Relaxed structures from a DFT study of the reaction Al(CH3)3* → Al(CH3)2* + CH3* on Al-terminated RuAl(100) precovered with 2.5 Me-amd per nm²

They can include metastable forms and reference structures, such as a clean host or a free molecule. Learned potentials proposed many of the starting structures, and made any amorphous part.

A slab (Al72C16H36N8Ru54), relaxed in rev-vdW-DF2 with the first 72 atoms held:
186
Lattice="12.6974 0 0 0 12.6974 0 0 0 27.5" pbc="T T F"
Al 0 0 6
Al 4.233 0 6
Al 8.465 0 6
Al 2.116 2.116 6
Al 6.349 2.116 6
Al 10.581 2.116 6
Al 0 4.233 6
Al 4.233 4.233 6
Al 8.465 4.233 6
Al 2.116 6.349 6
Al 6.349 6.349 6
Al 10.581 6.349 6
Al 0 8.465 6
Al 4.233 8.465 6
Al 8.465 8.465 6
Al 2.116 10.581 6
Al 6.349 10.581 6
Al 10.581 10.581 6
Ru 2.116 0 7.496
Ru 6.349 0 7.496
Ru 10.581 0 7.496
Ru 0 2.116 7.496
Ru 4.233 2.116 7.496
Ru 8.465 2.116 7.496
Ru 2.116 4.233 7.496
Ru 6.349 4.233 7.496
Ru 10.581 4.233 7.496
Ru 0 6.349 7.496
Ru 4.233 6.349 7.496
Ru 8.465 6.349 7.496
Ru 2.116 8.465 7.496
Ru 6.349 8.465 7.496
Ru 10.581 8.465 7.496
Ru 0 10.581 7.496
Ru 4.233 10.581 7.496
Ru 8.465 10.581 7.496
Al 0 0 8.993
Al 4.233 0 8.993
Al 8.465 0 8.993
Al 2.116 2.116 8.993
Al 6.349 2.116 8.993
Al 10.581 2.116 8.993
Al 0 4.233 8.993
Al 4.233 4.233 8.993
Al 8.465 4.233 8.993
Al 2.116 6.349 8.993
Al 6.349 6.349 8.993
Al 10.581 6.349 8.993
Al 0 8.465 8.993
Al 4.233 8.465 8.993
Al 8.465 8.465 8.993
Al 2.116 10.581 8.993
Al 6.349 10.581 8.993
Al 10.581 10.581 8.993
Ru 2.116 0 10.489
Ru 6.349 0 10.489
Ru 10.581 0 10.489
Ru 0 2.116 10.489
Ru 4.233 2.116 10.489
Ru 8.465 2.116 10.489
Ru 2.116 4.233 10.489
Ru 6.349 4.233 10.489
Ru 10.581 4.233 10.489
Ru 0 6.349 10.489
Ru 4.233 6.349 10.489
Ru 8.465 6.349 10.489
Ru 2.116 8.465 10.489
Ru 6.349 8.465 10.489
Ru 10.581 8.465 10.489
Ru 0 10.581 10.489
Ru 4.233 10.581 10.489
Ru 8.465 10.581 10.489
Al 2.109 10.585 11.947
Al 8.472 12.693 11.948
Al 4.225 0.009 11.956
Al 2.114 2.125 11.957
Al 6.35 2.12 11.952
Al 10.59 2.134 11.972
Al 0.011 4.213 11.988
Al 4.224 4.228 11.969
Al 8.473 4.24 11.955
Al 2.109 6.341 11.956
Al 6.357 6.354 11.969
Al 10.572 6.367 11.988
Al 12.688 8.447 11.973
Al 4.231 8.461 11.952
Al 8.467 8.457 11.958
Al 6.356 10.573 11.955
Al 10.587 10.599 11.976
Al 12.692 12.678 11.975
Ru 6.346 0.001 13.515
Ru 10.602 0.032 13.534
Ru 4.242 2.141 13.539
Ru 8.498 2.115 13.5
Ru 12.674 2.08 13.529
Ru 6.339 4.257 13.504
Ru 10.603 4.266 13.532
Ru 4.243 6.326 13.505
Ru 12.678 6.312 13.534
Ru 6.34 8.442 13.539
Ru 2.081 8.466 13.501
Ru 10.603 8.499 13.529
Ru 12.676 10.548 13.538
Ru 4.235 10.582 13.515
Ru 8.493 10.583 13.516
Ru 2.087 12.695 13.515
Ru 2.124 4.233 13.559
Ru 8.459 6.35 13.554
Al 8.484 0 14.73
Al 2.094 2.114 14.725
Al 6.383 2.14 14.733
Al 8.466 4.224 14.728
Al 2.118 6.359 14.729
Al 4.197 8.443 14.734
Al 8.488 8.465 14.731
Al 2.099 10.582 14.729
Al 6.368 10.57 14.749
Al 4.211 0.014 14.751
Al 10.609 2.176 14.938
Al 12.679 4.17 14.944
Al 6.313 6.324 14.948
Al 10.599 6.408 14.938
Al 12.666 8.403 14.942
Al 10.611 10.64 14.944
Al 12.665 12.638 14.946
Al 4.273 4.262 14.954
N 10.698 2.447 16.894
N 12.573 3.859 16.904
N 4.658 4.31 16.905
N 5.98 6.249 16.9
N 10.73 6.672 16.898
N 12.586 8.106 16.901
N 10.711 10.919 16.902
N 12.574 12.345 16.906
H 8.803 1.581 17.001
H 8.835 5.807 17.03
H 6.656 8.223 16.976
H 8.812 10.067 17.015
H 1.387 1.078 17.079
H 3.581 2.524 17.052
H 1.524 5.138 17.054
H 1.424 9.515 17.063
C 11.665 3.11 17.548
C 11.693 7.342 17.549
C 5.369 5.248 17.552
C 11.678 11.584 17.553
C 0.917 0.298 17.698
C 9.634 1.828 17.681
C 4.239 3.143 17.68
C 0.906 4.506 17.711
C 9.699 6.001 17.686
C 6.383 7.423 17.68
C 0.932 8.755 17.691
C 9.652 10.293 17.691
H 5.096 2.501 17.963
H 1.724 8.048 18.009
H 1.723 12.297 17.996
H 10.034 5.027 18.082
H 9.95 0.887 18.168
H 1.589 3.778 18.183
H 9.966 9.34 18.154
H 7.255 7.241 18.331
H 5.557 7.81 18.304
H 9.226 2.506 18.452
H 0.489 5.146 18.504
H 9.338 6.618 18.526
H 9.257 10.958 18.479
H 0.528 0.787 18.604
H 3.691 3.407 18.599
H 0.543 9.267 18.584
C 11.74 3.015 19.062
C 5.49 5.147 19.058
C 11.776 7.243 19.062
C 11.768 11.477 19.065
H 5.847 4.145 19.34
H 11.213 2.134 19.442
H 0.084 2.963 19.401
H 11.301 6.33 19.437
H 0.12 7.248 19.405
H 11.248 10.59 19.44
H 0.115 11.423 19.393
H 11.292 3.901 19.542
H 4.512 5.287 19.548
H 6.185 5.881 19.47
H 11.272 8.098 19.546
H 11.319 12.356 19.559
